First-principles data

[r2SCAN+SOC] V4InC2Sb in P-6m2, no. 187, W incorporated on the vanadium sublattice (W(V)) (site 2 of 2), sublattice concentration 1/16: density of states within about 0.4 eV of the Fermi level = 0.742 states/eV per atom